First-principles data

Formula	Symmetry	System	Method	E(ε) − E(0) [meV per atom]	Average of the two in-plane principal stresses (tension taken as positive) [GPa]
Ga3AlPSb3	Cm	+2% biaxial strain in the (010) plane, other dimensions held	PBEsol	8.807	2.565